Crystal	Theory	Remark	Result
amorphous Ge24As8Se68	r2SCAN+rVV10	a learned potential made the glass	material density 4.109 g/cm3; elastic modulus (E) 13.9 GPa; average CN 2.57; average nearest-neighbor bond length 2.387 Å; formation energy -0.156 eV per atom
Nb0.67Ta0.33Ox glass	r2SCAN+rVV10	a learned potential made the glass	average coordination number of the cations 5.57; average nearest-neighbor bond length 1.954 Å; formation energy -2.89 eV per atom
amorphous In66Hf25Si9 oxide	DFT-r2SCAN	a learned potential made the glass	static dielectric constant ε_0 16.5
Al0.74B0.26Ox glass	r2SCAN+rVV10	a learned potential made the glass	material density 2.928 g/cm3; elastic modulus (E) 145 GPa; average coordination number of the cations 4.26; average nearest-neighbor bond length 1.731 Å; formation energy -3.03 eV per atom
silicon boron oxynitride glass (Si0.83B0.17O1.254N0.441)	r2SCAN with HSE06's shift	a learned potential made the glass	theoretical Tauc gap 5.96 eV; refractive index at 633 nm 1.619
amorphous Sn15Ga11Te74	r2SCAN with HSE06's shift	a learned potential made the glass; this method failed a lab check: Tauc gap, between like materials	theoretical Tauc gap 0.272 eV
Ti0.56Ta0.22Ba0.17Nb0.05O1.96 glass	DFT-r2SCAN	a learned potential made the glass	static dielectric constant ε_0 22.2
In0.55Ga0.19Sn0.15Zn0.11O1.52 glass	DFT-r2SCAN	a learned potential made the glass	static dielectric constant ε_0 15.1
amorphous As47Ge22Se31	r2SCAN with HSE06's shift	a learned potential made the glass	refractive index at 1550 nm 3.456
As0.41Te0.26Se0.2S0.13 glass	r2SCAN with HSE06's shift	a learned potential made the glass	refractive index at 1550 nm 3.486
amorphous Al37Si34B29 oxynitride with 24% N	r2SCAN with HSE06's shift	a learned potential made the glass	theoretical Tauc gap 5.63 eV; refractive index at 633 nm 1.658
Zr0.55Ti0.25Hf0.2Ox glass	DFT-r2SCAN	a learned potential made the glass	static dielectric constant ε_0 24.0
Te0.75Sb0.2Sn0.05 glass	r2SCAN with HSE06's shift	a learned potential made the glass	refractive index at 1550 nm 5.157
Te0.52S0.28Sb0.2 glass	DFT-HSE06	a learned potential made the glass	theoretical band gap E_g excluding band-tail states 1.26 eV
Zn0.46In0.26Si0.15Ga0.13O1.34 glass	DFT-r2SCAN	a learned potential made the glass	static dielectric constant ε_0 12.6
Ti0.83Pb0.17Ox glass	r2SCAN+rVV10	a learned potential made the glass	material density 4.896 g/cm3; elastic modulus (E) 94.4 GPa; average coordination number of the cations 5.79; average nearest-neighbor bond length 2.078 Å; formation energy -3.07 eV per atom